Simulation summary

interstitial O in amorphous In-Ga-Zn oxide (In:Ga:Zn = 1:1:4), Fermi level at the conduction band minimum, against ½O2 | HISS (remark: a learned potential made the glass; not checked against measurements, and a related check on crystals missed) | formation energy standard deviation among defect sites, charge -2: 0.39 eV
single H trapped at an O vacancy in amorphous Sn–Zn–O with an Sn:Zn cation ratio of 2:1, Fermi energy set to the CBM, with respect to ½O2 and ½H2 | DD-PBE0 (remark: a learned potential made the glass; not checked against measurements; some of its traps are shallow in r2SCAN, and may ionise in a larger cell; at some sites another trap is over 1 eV lower) | formation energy standard deviation among defect sites, charge -1: 0.70 eV